Simulation summary

Q: What does DFT (r2SCAN) give for a (10-14)-oriented surface of Pd8Ge2As (R-3c)?
A: The surface energy per unit area is 1.31 J/m^2.

Q: What does DFT (r2SCAN) give for a (100)-oriented surface of rutile-type IrO2?
A: The surface energy per unit area is 2.39 J/m^2.

Task: estimate the r2SCAN+rVV10 result for the (24-61) surface of PN5S3F2 (R3m).
Answer: surface energy per unit area 0.16 J/m^2

Q: What does DFT (r2SCAN) give for the (10-10) surface of NdNi6Ge4 (P-6m2) (no spin)?
A: The surface energy per unit area is 1.53 J/m^2.

Q: What does DFT (r2SCAN) give for a (10-1)-oriented surface of Ti6BN3 (P2_1/m)?
A: The surface energy per unit area is 2.30 J/m^2.

Task: estimate the DFT (r2SCAN) result for a (112)-oriented surface of CaRhGe3 (I4mm).
Answer: surface energy per unit area 0.96 J/m^2

Task: estimate the r2SCAN+rVV10 result for the (210) surface of Zn4Se3S (P-43m).
Answer: surface energy per unit area 0.91 J/m^2

Q: What does DFT (r2SCAN) give for a (510)-oriented surface of Ca3Ni4Ge4 (Immm) (nonmagnetic calculation)?
A: The surface energy per unit area is 0.83 J/m^2.

Task: estimate the DFT (r2SCAN) result for a (0001)-oriented surface of Fe3GaGe2 (P6/mmm).
Answer: surface energy per unit area 1.55 J/m^2

Q: What does DFT (r2SCAN) give for the (102) surface of Ag2MgSiS4 (I-42m)?
A: The surface energy per unit area is 0.53 J/m^2.

Task: estimate the DFT (r2SCAN) result for a (010)-oriented surface of beta-LiGaO2.
Answer: surface energy per unit area 1.41 J/m^2

Q: What does DFT (r2SCAN) give for the (311) surface of TiNiZn2 (F-43m) (no spin)?
A: The surface energy per unit area is 1.93 J/m^2.

Q: What does DFT (r2SCAN) give for a (301)-oriented surface of ZrNi4Ge2 (P4_2/mnm) (nonmagnetic calculation)?
A: The surface energy per unit area is 2.00 J/m^2.

Q: What does r2SCAN+rVV10 give for a (100)-oriented surface of beta-Sn?
A: The surface energy per unit area is 0.66 J/m^2.
In the lab, Sn (I41/amd) shows a mean surface energy of 0.68 J/m² (at the melting point).

Q: What does DFT (r2SCAN) give for the (100) surface of Ni7GaSi16 (Fm-3m) (no spin)?
A: The surface energy per unit area is 1.13 J/m^2.

Q: What does DFT (r2SCAN) give for a (100)-oriented surface of NbWO5 (P-1)?
A: The surface energy per unit area is 0.79 J/m^2.